First-principles data

We ran r2SCAN+rVV10 on Re_4 cluster on monolayer MoS₂ (most stable three-dimensional or standing geometry) and found that its closest Re···Re contact within the cluster is 2.36 Å, its shortest adsorbate–S(surface) distance is 2.22 Å, its cluster charge by Bader (QTAIM) partitioning is 1.53 e, its net Hirshfeld spin moment of the cluster is 0.0 μB and its cluster/support interaction energy with the isolated cluster kept at its adsorbed geometry (positive for attraction) is 7.71 eV.
When Re_3 on clean GaAs(110) (lowest-energy 2D structure, lying flat) is calculated with r2SCAN+rVV10 (remark: may include a change of the surface itself; the flat form isn't level), the closest Re···Re contact within the cluster is 2.33 Å, the shortest adsorbate–Ga(surface) distance is 2.57 Å, the cluster charge by Bader (QTAIM) partitioning is 0.46 e, the net Hirshfeld spin moment of the cluster is 0.9 μB and the cluster/support interaction energy with the isolated cluster kept at its adsorbed geometry (positive for attraction) is 7.74 eV.
When Re4/Pt(111) (most stable three-dimensional or standing geometry) is calculated with r2SCAN+rVV10 (remark: the program warned about an electronic state), the closest Re···Re contact within the cluster is 2.38 Å, the shortest adsorbate–Pt(surface) distance is 2.53 Å, the cluster charge by Bader (QTAIM) partitioning is 1.50 e, the net Hirshfeld spin moment of the cluster is 1.7 μB and the cluster/support interaction energy with the isolated cluster kept at its adsorbed geometry (positive for attraction) is 13.30 eV.